Calculated properties

Formula, Space group, System, Theory, Remark, Result
Ti6BP2, P-62m, "(10-10) surface, 16.9 Å film", HSE06, -, density of states within about 0.2 eV of the Fermi level 0.446 states/eV per atom
Pt5Ni, P-62m, -, HSE06, -, density of states within about 0.2 eV of the Fermi level 0.695 states/eV per atom; spin polarisation near the Fermi level -57.63 %; largest spin moment on one atom 1.224 μB
Pt8Ni(001), I4/mmm, 7.7-Å-thick slab, PBEsol, -, density of states within about 0.2 eV of the Fermi level 1.553 states/eV per atom; spin polarisation near the Fermi level -14.73 %; largest spin moment on one atom 0.904 μB
W2IrRh(100), I4/mmm, 7.7-Å-thick slab, r2SCAN+D3(BJ), -, density of states within about 0.2 eV of the Fermi level 0.901 states/eV per atom
Y3ScIn4, -, "(110) film, about 10 Å thick, with Al for the outermost In", LDA, -, density of states within about 0.2 eV of the Fermi level 0.750 states/eV per atom
Ca2Ni2Zn(100), Immm, 6.1-Å-thick slab, PBEsol, doubtful, density of states within about 0.2 eV of the Fermi level 0.560 states/eV per atom
LaNiAu2, Cmcm, -, BLYP, -, density of states within about 0.2 eV of the Fermi level 0.520 states/eV per atom
MnNi2Al3, -, "(110)-oriented film, thickness of about 8 Å, with substitution of the outermost Al by In", TM, -, density of states within about 0.2 eV of the Fermi level 0.473 states/eV per atom; spin polarisation near the Fermi level 0.71 %; largest spin moment on one atom 2.897 μB